First-principles data

Compound	Symmetry	Case	Method	Remark	Result
acetic acid adsorbed on amorphous SiO2 with 4.1 F per nm²	-	0.69 intact molecules per nm²	r²SCAN+rVV10	one small patch, and a learned potential made the glass; the surface is metastable, as it has a lower form	deformation energy of the substrate 0.10 eV; adsorbate preparation energy 0.02 eV; interaction energy of the deformed adsorbate and surface -0.79 eV; nonlocal dispersion component of E_ads -0.40 eV
interstitial O at the asymmetric 40.5° grain boundary (5 -14 3)/(-5 -13 6) (Σ23) in bcc Mo	-	site ranked 2 of 86 from the most stable by a learned potential, 0.66 solute atoms per nm²	LAK + Landauer transport	the same calculation in r2SCAN missed its lab check on pure metals' clean boundaries	excess specific resistance relative to the clean boundary 0.058 fΩ m²; specific resistance 1.03 fΩ m²; mean probability of electron backscattering into the (5 -14 3) grain for incidence from that grain 55.2 %; mean probability of electron backscattering into the (-5 -13 6) grain for incidence from that grain 54.4 %; area-normalized Landauer conductance 0.5301 ×10¹⁵ S/m²
CdS	P6_3mc	I1 stacking fault on (0001), image separation of 51 Å	HSE06 on r²SCAN geometries	-	computed band gap reduction 0.009 eV; valence band maximum relative to that of the perfect crystal 0.002 eV; E_CBM − E_CBM(perfect crystal) -0.007 eV; computed energy gap Eg of the pristine crystal (no fault) 2.194 eV
dissociation of adsorbed CH3C(CH2)OH into adsorbed CH3C(CH)OH and H on Ru(10-15)	-	-	harmonic transition-state theory on r²SCAN+rVV10//rev-vdW-DF2	the same calculation in rev-vdW-DF2 missed its lab check on barriers	log10 kf(200 °C) in s⁻¹ 8.9; log10 kf(300 °C) in s⁻¹ 9.6; log10 kf(400 °C) in s⁻¹ 10.0; common logarithm of the rate constant of the back reaction in s⁻¹ per site, at 300 °C and unit coverages 6.6; log10 of the reactive uptake coefficient per gas-surface collision at T = 300 °C 0.0
the reaction AlCpI* → Al(Cp)* + I* on Al/Ir-terminated IrAl(110)	-	-	RPBE//rev-vdW-DF2	this method puts whole depositions too far uphill	ΔEr (each adsorbed species calculated separately) -0.48 eV
am-InGaZnO4	-	O atom (neighbours Ga at 1.91 Å (which has 5 O), Zn at 2.01 Å (5 O), In at 2.08 Å (4 O); 2.61 Å from the defect) at an O vacancy (charge 0; the missing O was bonded to 2 In, 1 Ga and 1 Zn; nearest metals In at 1.8 Å, Zn at 1.9 Å, Ga at 2.2 Å, In at 2.7 Å and Zn at 3.2 Å)	LAK on r²SCAN geometries	such values missed their lab check; a learned potential made the glass	¹⁷O quadrupolar coupling constant C_Q 4.30 MHz; asymmetry parameter η of the electric field gradient tensor 0.57
O vacancy close to the Si(001)/Si4O5N2 interface	-	4.7 Å into the amorphous Si4O5N2 from interface 1, total charge 0, reaction: among the atoms of Si-Si + H2O, a step that breaks O-H and forms Si-H	r²SCAN+rVV10	one path at one site in one model; may include a change elsewhere in the stack; not checked against measurements	reaction energy, ΔE -3.29 eV
O-deficient orthorhombic Pca2_1 HfO2 with uncompensated vacancies on 1.56% of the O sites	-	epitaxial (001) film, in-plane biaxial strain of 0%, Hf32O63 supercell	r²SCAN	not checked against measurements	tr(ε^S)/3 (static, relative) 21.7; static dielectric constant normal to the film at fixed strain 22.0; average high-frequency dielectric constant ε∞ 4.87; ε11^S (static, a = long axis) 19.3; b-axis static k value at fixed strain 23.7; εc at fixed strain (static, polar axis) 22.0
HfO2	Pca21	Gd on Hf's site	r²SCAN	-	Q_Bader(Gd), q = +1 2.19 e; Q_Bader(Gd), q = -1 2.20 e
ZnF2(110) surface	-	reaction Zn* + F* + HCl(g) → ZnCl* + HF(g) at a top Zn atom (originally bonded to 5 F), surface unit cell of 1.65 nm²	HSE06-D3(BJ)//r²SCAN+rVV10	not checked against measurements	reaction energy of the ligand's uptake -0.30 eV
epitaxial Pt film lattice-matched in plane to the bare TiN(100) substrate	-	-	GGA-PBEsol	the same calculation in r2SCAN+rVV10 missed its lab check on wetting; the program warned about an electronic state	adsorption energy per atom of the first monolayer, free-atom reference (positive = exothermic) 5.31 eV
reaction SiN(CH3)2* → N(CH3)2* + Si* on Si-terminated IrSi(011) (axes b < a < c)	-	-	rev-vdW-DF2	-	TS N···Si distance (bond cleavage) 2.52 Å; transition-state imaginary-mode wavenumber with immobile slab atoms, sign dropped 93 cm-1; q_Bader(ads) at the TS 0.07 e; ΔZPE‡ (forward) -0.03 eV